First-principles data

According to HSE, a defect pair of a C atom occupying an Al lattice site and a Ca atom occupying an Al lattice site in α-aluminum oxide (charge -3, spin 1/2, about C1 symmetry, nucleus: O with 1 C at 1.41 Å, 2 Al at 1.85 to 1.92 Å and 1 Ca at 2.12 Å, 1.41 Å from the atom with the most spin) has a net p spin on the atom (in its PAW sphere) of 0.033 electrons.

At the HSE level, a defect pair of a Ta atom occupying a Hf lattice site and an Y atom occupying a Hf lattice site in monoclinic hafnia (space group P2$_{1}$/c) (charge +1, spin 1/2, about C1 symmetry, nucleus: O with 1 Ta at 1.90 Å, 1 Hf at 2.18 Å and 1 Y at 2.21 Å, 2.88 Å from the atom with the most spin) shows a net p spin on the atom (in its PAW sphere) of 0.016 electrons.